Calculated properties

Zr2CO (P4mm) / DFT (PBEsol) / density of states within about 0.4 eV of the Fermi energy: 0.317 states/eV per atom / isotropic shear modulus μ (Hill approximation): 110.0 GPa / polycrystalline Young's modulus (Hill): 283.8 GPa / C11: 391.5 GPa / C12: 219.2 GPa / C13: 84.83 GPa
intermetallic Mg2Sr (I41/amd) / MS-PBEl / density of states within about 0.4 eV of the Fermi energy: 0.743 states/eV per atom
Mg2CdPd3Zn2 (Immm) / HSE06 hybrid DFT / density of states within about 0.4 eV of the Fermi energy: 0.220 states/eV per atom / highest phonon frequency at q = 0 for the cell used in the calculation: 261.8 cm⁻¹ / enthalpy of mixing ΔH_mix from the Immm end members Mg3Pd3Zn2 and Cd3Pd3Zn2: -17.75 meV per atom
intermetallic Ba6SrCa2Zn3 (Cmm2) / DFT (PBEsol) (remark: doubtful: it relaxed to a cell whose proportions differ from the given one's by over 8%) / density of states within about 0.4 eV of the Fermi energy: 1.171 states/eV per atom / isotropic shear modulus μ (Hill approximation): 10.65 GPa / polycrystalline Young's modulus (Hill): 25.80 GPa / highest phonon frequency at q = 0 for the cell used in the calculation: 142.2 cm⁻¹ / enthalpy of mixing ΔH_mix from the P4mm end members Ba2SrZn and Ba2CaZn: 1.537 meV per atom / ν (Hill average): 0.211